{"compound": "imidazole adsorbed on amorphous SiO2 with 4.1 OH per nm²", "system": "coverage 0.69 per nm², intact", "method": "r²SCAN+rVV10", "remark": "this method missed its lab check; one small patch, and a learned potential made the glass; the surface is metastable, as it has a lower form", "E_slab+ads − E_slab − E_ads,free [eV]": -1.29}
{"compound": "gaseous HSO2", "system": "name: hydridodioxosulfur", "method": "ωB97X-D3(BJ)", "center–ligand internuclear distance R(S–O) [Å]": 1.447, "S–H interatomic distance [Å]": 1.375, "∠H–S–O [deg]": 106, "O–S–O interatomic angle [deg]": 123}
{"compound": "NaCl-type CHf", "system": "r2SCAN structure", "method": "DFT (PBEsol)", "resistivity–mean free path product, constant-λ approximation [×10⁻¹⁶ Ω m²]": 27.0}
{"compound": "amorphous In-Ga-Zn oxide (In:Ga:Zn = 2:3:1)", "system": "Ga atom (bonded to 4 O at 1.83 to 1.87 Å), defect-free, quenched sample 2", "method": "r²SCAN with semicore states", "remark": "such values missed their lab check; a learned potential made the glass", "⁷¹Ga C_Q [MHz]": 8.9}
{"compound": "SiH2(NMe2)2 adsorbed on bare W(110)", "system": "coverage 0.88 per nm², intact", "method": "rev-vdW-DF2", "shortest Si_ads–W_surf bond distance [Å]": 2.50}
{"compound": "t-BaTiO3(001) (space group P4mm) between Co-terminated CoAl(001) electrodes in short circuit", "system": "16 cation planes thick, ending in TiO2 below and BaO above, CsCl-type CoAl strained to fit the film, abrupt single-domain model, polarized away from the top interface", "method": "LDA on r²SCAN+rVV10 geometries", "remark": "the same calculation in HSE06 missed its lab check; sensitive to spin; carriers spilled into the film in r2SCAN+rVV10, so barriers and fields reflect a pinned band edge, not the interface", "electron Schottky barrier height with polarization pointing away from the interface [eV]": 0.34, "n-type Schottky barrier with polarisation pointing towards the interface [eV]": -0.17, "Φp (P pointing away from the interface) [eV]": 1.42, "p-type Schottky barrier with polarisation pointing towards the interface [eV]": 1.94}
{"compound": "Cl on Sb's site in free-standing monolayer antimonene (buckled honeycomb)", "method": "hybrid DFT (HSE06)", "remark": "depends on the cell's size; the same atoms are lower as another defect; not checked against measurements", "neutral defect formation energy referenced to Cl2 gas and solid Sb [eV]": 0.08, "formation energy when neutral (with Sb from the monolayer itself and the rest from the elements) [eV]": 0.14}
{"compound": "HCl on the mixed aluminum/rhodium-terminated RhAl (110) surface", "method": "RPBE//rev-vdW-DF2", "remark": "the same calculation in rev-vdW-DF2 missed its lab check; some starts fell apart, so it may be short-lived", "chemisorption or physisorption energy (negative if bound) [eV]": 0.01}
{"compound": "MoP", "space_group": "No. 187", "system": "isolated [0001] wire in vacuum, 0.59 nm in diameter,, 6 atoms per repeat, as Mo3P3, 300 K, current along the wire", "method": "RPBE on rescaled r²SCAN geometries", "remark": "not checked against measurements; very sensitive to the Fermi level", "Sharvin conductance at a Fermi-level offset of -0.2 eV [G₀]": 1.00, "Sharvin conductance at a Fermi-level offset of -0.1 eV [G₀]": 1.00, "Sharvin conductance at a Fermi-level offset of +0.1 eV [G₀]": 2.15, "Sharvin conductance at a Fermi-level offset of +0.2 eV [G₀]": 2.32}
{"compound": "gaseous tris(diethylamido)gallium (Ga(NEt2)3)", "system": "Ga atom (bonded to 3 N), isolated molecule", "method": "HSE06 ΔSCF on r²SCAN+rVV10 geometries", "remark": "its lab check passed, but lacked some of these elements", "Ga 2p3/2 binding energy minus that of Ga bonded to 3 C in gaseous trimethylgallium [eV]": -0.65}
{"compound": "SrTiO3 perovskite", "system": "(001) film at -3% biaxial strain, space group I4cm, pseudocubic axes a ≤ b", "method": "PBEsol on r²SCAN+rVV10 geometries", "remark": "this method missed its lab check", "clamped-ion permittivity ε∞,a": 6.17, "ε∞ along b": 6.17, "c-axis electronic dielectric constant": 5.51}
{"compound": "a-InGaZnO4 (cooling rate 270 K/ps)", "system": "O atom (bonded to 2 In and 1 Ga; 3.07 Å from the defect) at an O vacancy holding two H (charge 0; as two H on metals; the missing O was bonded to 2 In and 1 Ga; nearest metals Ga at 1.8 Å, In at 2.3 Å, Zn at 2.8 Å, In at 2.9 Å and Zn at 3.5 Å)", "method": "LAK on r²SCAN geometries", "remark": "such values missed their lab check; a learned potential made the glass; includes a lasting rearrangement of the glass", "¹⁷O quadrupole coupling constant (C_Q) [MHz]": 5.37}
{"compound": "4H-SiC", "space_group": "P63mc", "system": "Li on Si's site, 4H polytype, quasi-cubic (k) Si site, charge -3, no free-carrier scattering, 1e20 defects/cm³, averaged over directions", "method": "r²SCAN + T-matrix and Boltzmann transport", "remark": "this method missed its lab check on dopants that give free carriers; the defect's scattering is probably a little low", "lattice contribution to the thermal conductivity at 200 K [W/(m·K)]": 502, "lattice contribution to the thermal conductivity at 400 K [W/(m·K)]": 194, "lattice contribution to the thermal conductivity at 600 K [W/(m·K)]": 123}
{"compound": "clean (0001) surface of ruthenium", "system": "band of the Ru-C stretch of CH bonded to two C and Ru (mixed with the skeletal bend at CH bonded to two C and Ru; the higher in wavenumber of 2 such; one mode per cell) at the reacting site after the step aniline → NHPh* + H* (aniline dissociates at a bond to H), 1.0 nm² cell", "method": "rev-vdW-DF2", "remark": "such values missed their lab check in r2SCAN+rVV10; the product may have lower forms", "harmonic normal-mode frequency [cm-1]": 507}
{"compound": "In-Ga-O in the amorphous phase (In:Ga at. ratio 1:5)", "system": "H atom (neighbours Ga at 1.63 Å (which has 3 O), In at 2.19 Å (4 O); nearest O at 2.57 and 2.79 Å) at an O vacancy holding one H (charge 0; as H on metal; the missing O was bonded to 1 In and 2 Ga; nearest metals In at 1.9 Å, Ga at 2.0 Å, Ga at 2.3 Å, Ga at 3.2 Å and Ga at 3.6 Å)", "method": "HSE06 on r²SCAN geometries", "remark": "a learned potential made the glass; this form is never the stable one in HSE06", "integrated s spin density within the atom's PAW sphere [electrons]": 0.044}
{"compound": "MoSi2", "space_group": "No. 139", "system": "freestanding (110) thin film (t = 0.68 nm), 3 atomic layers, with 5.6 Cl atoms/nm² adsorbed in an ordered layer on the top face", "method": "PBEsol on rescaled r²SCAN geometries", "N(EF) per atom of the conductor [states/(eV atom)]": 0.768}
{"compound": "Al(C2H5)3 on Al/Ni-terminated NiAl(110) with preadsorbed Cp (3.0 nm⁻²)", "system": "1.64 nm² cell", "method": "RPBE//rev-vdW-DF2", "remark": "the same calculation in rev-vdW-DF2 missed its lab check on clean surfaces; the clean surface's cell may differ in width; it binds differently on the clean surface", "shift in adsorption energy vs. the clean surface (positive if weaker) [eV]": 0.08}
{"compound": "aqueous cleavage of the Ga-O bond of Ga(OH)2(H2O)-OGa(OH)2(H2O) (a cluster model of Ga2O3) by oxalic acid", "system": "3 further explicit waters, etchant at 1 mol/L, a path on which the metal first binds the new group", "method": "ωB97M-V/C-PCM//B3LYP-D4", "remark": "this method missed its lab check; the change with temperature is unreliable; the metal has fewer neighbors than in many solids, so may react far more easily than its film; the metal may hold too few waters; ωB97M-V's barriers on metals are below measured ones; forms with a further bridge, which can be much lower, were left out", "lg(k/s⁻¹) per bond from Eyring theory at 80 °C and c(etchant) = 1 mol/L": 3.3}
{"compound": "reaction Me-amd* → CH3CNCH3* + CH3N* on Ru/Si-terminated CsCl-type RuSi(110)", "system": "Me-amd: N,N'-dimethylacetamidinate", "method": "optB88-vdW//rev-vdW-DF2", "remark": "not checked against measurements", "ΔE of reaction with adsorbates at infinite separation [eV]": -0.03}
{"compound": "N on O's site in amorphous In-Zn oxide (In:Zn = 1:5)", "system": "at an O site originally bonded to Zn at 2.08 Å, Zn at 2.08 Å, In at 2.20 Å, In at 2.31 Å, Fermi level at the conduction band minimum, against ½N2 and ½O2", "method": "DD-PBE0", "remark": "a learned potential made the glass; not checked against measurements, and a related check on crystals missed; a single hole may be bound too weakly; one site in one model", "formation energy of the defect in the 0 charge state [eV]": 4.70}
{"compound": "a single Mo adatom on one layer of pseudomorphic Ir on Cu(111)", "method": "DFT (PBEsol)", "remark": "not checked against measurements; the added element's arrangement is assumed", "lowest hopping diffusion barrier [eV]": 0.543}
{"compound": "amorphous In2O3", "system": "O atom (bonded to 3 In; to 4 In without the defect; 2.97 Å from the defect) at an O vacancy holding one H (charge +1; as H on metal; the missing O was bonded to 3 In; nearest metals In at 1.6 Å, In at 2.2 Å, In at 2.4 Å, In at 3.1 Å and In at 3.8 Å)", "method": "HSE06 on r²SCAN geometries", "remark": "such values missed their lab check; a learned potential made the glass; includes a lasting rearrangement of the glass", "¹⁷O quadrupole coupling constant (C_Q) [MHz]": 4.06}
{"compound": "interstitial F at the tetragonal WSi2(110)/N-terminated TiN(111) interface", "system": "one solute atom per 0.71 nm², matched at 4:9 surface cells, rotated by 0.2°, TiN strained by 1.2% and 0.4%", "method": "RPBE", "remark": "the same calculation in r2SCAN missed its lab check; an idealized interface, with no sites tried inside the TiN", "free-surface minus interface segregation energy per solute atom (Rice-Wang, negative = embrittling), with the solute on the WSi2 fracture surface [eV]": -1.93}
{"compound": "In8La2Rh", "space_group": "No. 123", "system": "r2SCAN structure", "method": "LAK", "product of bulk resistivity and electron mean free path for current along a, with constant mean free path [×10⁻¹⁶ Ω m²]": 14.6, "ρλ along the c axis at constant λ [×10⁻¹⁶ Ω m²]": 33.4, "resistivity × mean free path (constant MFP, based on direction-averaged conductivity) [×10⁻¹⁶ Ω m²]": 18.0}
{"compound": "pre-reaction complex of the gas-phase addition WO2Cl2 + BH3 → WH(O)(BH2O)Cl2", "system": "singlet", "method": "PW6B95-D3(BJ)//ωB97X-D3(BJ)", "remark": "not checked against measurements", "298 K enthalpy referenced to the isolated reactants [kJ/mol]": -40.2}
{"compound": "sapphire (Al2O3)", "system": "(N_O + C_O) complex, charge 0, spin 1/2, about C1 symmetry, nucleus: O with 3 Al at 1.79 to 1.86 Å, 2.56 Å from the atom with the most spin", "method": "hybrid DFT (HSE06)", "oxygen-17 hyperfine interaction tensor eigenvalue closest to zero [MHz]": -7.38, "oxygen-17 hyperfine interaction tensor eigenvalue with the middle absolute value [MHz]": -7.64, "largest-magnitude principal value of the ¹⁷O hyperfine tensor [MHz]": -28.0, "core correction A1c to the ¹⁷O Fermi-contact hyperfine coupling [MHz]": 5.15}
{"compound": "N on O's site in amorphous In-Ga-Zn oxide (In:Ga:Zn = 1:1:2)", "system": "at an O site originally bonded to Ga at 1.84 Å, Ga at 1.88 Å, Zn at 1.97 Å", "method": "HSE06 (relaxed in HSE06)", "remark": "a learned potential made the glass; not checked against measurements, and a related check on crystals missed; one site in one model", "energy of the oxygen vacancy filling reaction with half a molecule of N2 (defect charge 0 unfilled and -1 filled, Fermi level at the conduction band minimum, negative if favoured) [eV]": -0.29, "energy of the oxygen vacancy filling reaction with half a molecule of N2 (defect charge +2 unfilled and -1 filled, Fermi level at the conduction band minimum, negative if favoured) [eV]": 0.41}
{"compound": "SiH2 on the TiN(111) surface passivated by a complete layer of NH where the next N layer would be", "system": "coverage 1.08 per nm², intact", "method": "rev-vdW-DF2", "remark": "an idealized termination", "shortest Si_ads–N_surf bond distance [Å]": 1.75}
{"compound": "aqueous hydrolysis of the silicon–nitrogen bond by H2O in silicon nitride modeled as the Si(OH)3-NH2 cluster", "system": "2 further explicit waters, in pure water, associative path", "method": "DLPNO-CCSD(T)/CBS//B3LYP-D4 plus ωB97M-V/SMD solvation", "remark": "this method missed its lab check", "relative Gibbs energy of the pre-reactive complex (25 °C, separated reactants as zero) [kJ/mol]": 12.0, "free energy of activation from the separated reactants to the first transition state at 25 °C (Si–O bond formation with 2 hydrogen transfers) [kJ/mol]": 68.1, "free energy of the adduct intermediate relative to the isolated reactants at 25 °C [kJ/mol]": -5.0, "ΔG‡(TS2) with respect to the separated reactants for Si–N bond scission at 25 °C [kJ/mol]": 7.8, "free energy of the product complex with respect to the isolated reactants at 25 °C [kJ/mol]": -32.7}
{"compound": "diffusion of the Ni self-interstitial along the coincidence interface of Si-terminated NiSi2(111) with Ti-terminated TiN(111)", "system": "matched at 7:12 surface cells, rotated by 10.9°, TiN strained by -2.8% and -2.8%", "method": "RPBE", "remark": "the same calculation in r2SCAN missed its lab check; an idealized interface", "defect formation energy at the boundary minus that of the same defect in bulk NiSi2 [eV]": -1.68}
{"compound": "Hf(NMe2)4 adsorbed on chlorinated monoclinic HfO2(-111), with 2.3 terminal Cl and 6.9 bridging Cl per nm²", "system": "coverage 0.76 per nm², intact", "method": "RPA@PBEsol//r²SCAN+rVV10", "remark": "not checked against measurements", "E_slab+ads − E_slab − E_ads,free [eV]": -0.44}
{"compound": "Ag4Sb2Sr", "space_group": "No. 166", "system": "r2SCAN structure", "method": "r²SCAN + SOC + Boltzmann transport with a constant mean free path", "remark": "the same calculation in r2SCAN missed its lab check; the mean Hall coefficient's sign depends on the scattering that is assumed", "295 K Hall concentration (unsigned, from the mean Hall coefficient) [×10²² cm⁻³]": 0.403, "carrier Hall mobility normalised to a mean free path of 1 nm at 295 K [cm²/Vs]": 2.29}